{"compound": "As2Be3SiTe2", "space_group": "Pmma, no. 51", "method": "r2SCAN+rVV10", "crystal density [g/cm3]": 4.64, "decomposition energy (negative if stable) [meV atom⁻¹]": 49, "cohesive energy per atom [eV per atom]": 3.78}
{"compound": "La2AcTaNb2O12", "space_group": "Cc", "method": "r²SCAN", "crystal density [g/cm3]": 7.07, "decomposition energy (negative if stable) [meV atom⁻¹]": 23, "cohesive energy per atom [eV per atom]": 7.12}
{"compound": "ReB2-type B2Ru", "method": "optB86b-vdW", "crystal density [g/cm3]": 7.62, "decomposition energy (negative if stable) [meV atom⁻¹]": 8, "D(E_F) [per eV per atom]": 0.37, "observed": "B2Ru (Pmmn): density = 7.567 g/cm³ (X-ray)"}
{"compound": "Mo10PbRe2S10Se6Th", "space_group": "P-1, no. 2", "method": "r²SCAN", "crystal density [g/cm3]": 7.26, "decomposition energy (negative if stable) [meV atom⁻¹]": 23}
{"compound": "Ba4SrFeOs2O12", "space_group": "C2/m", "method": "r2SCAN+U", "crystal density [g/cm3]": 6.82, "decomposition energy (negative if stable) [meV atom⁻¹]": 34, "D(E_F) [per eV per atom]": 0.25}
{"compound": "half-Heusler FeTeZr", "method": "r2SCAN+rVV10", "crystal density [g/cm3]": 8.29, "decomposition energy (negative if stable) [meV atom⁻¹]": 246, "cohesive energy per atom [eV per atom]": 4.94}
{"compound": "B5CN4", "space_group": "Immm, no. 71", "method": "r²SCAN", "crystal density [g/cm3]": 2.11, "decomposition energy (negative if stable) [meV atom⁻¹]": 129, "cohesive energy per atom [eV per atom]": 6.76, "D(E_F) [per eV per atom]": 0.05}
{"compound": "Ge2Ni11O16", "space_group": "P-1, no. 2", "method": "r2SCAN+U", "crystal density [g/cm3]": 6.17, "decomposition energy (negative if stable) [meV atom⁻¹]": 19}
{"compound": "Cu2Mg6Zn", "space_group": "Immm, no. 71", "method": "r²SCAN", "crystal density [g/cm3]": 3.36, "decomposition energy (negative if stable) [meV atom⁻¹]": 36, "cohesive energy per atom [eV per atom]": 2.23, "D(E_F) [per eV per atom]": 0.34}
{"compound": "BaBi2Cu2", "space_group": "I4/mmm, no. 139", "method": "r2SCAN+rVV10", "crystal density [g/cm3]": 8.74, "decomposition energy (negative if stable) [meV atom⁻¹]": 146, "cohesive energy per atom [eV per atom]": 3.46, "D(E_F) [per eV per atom]": 0.40}
{"compound": "B4V", "space_group": "Pnnm, no. 58", "method": "r²SCAN", "crystal density [g/cm3]": 4.00, "decomposition energy (negative if stable) [meV atom⁻¹]": 144, "cohesive energy per atom [eV per atom]": 6.21, "D(E_F) [per eV per atom]": 0.31}
{"compound": "Al3InO6", "space_group": "R3, no. 146", "method": "r²SCAN", "crystal density [g/cm3]": 5.15, "decomposition energy (negative if stable) [meV atom⁻¹]": 63, "cohesive energy per atom [eV per atom]": 5.90}